Simulation summary

[r²SCAN] Sc5Rh2 in C2/c, (3 1 2) surface: surface energy = 1.36 J/m²
[r²SCAN] BiSc3(BO3)4 in R32, (10-10) surface: surface energy = 1.20 J/m²
[r²SCAN+rVV10] Zn26SnTe27 in P3m1, (11-20) surface: surface energy = 0.39 J/m²
[r²SCAN+U+rVV10] orthorhombic LaFeO3 in Pnma, (1 2 0) surface: surface energy = 1.57 J/m²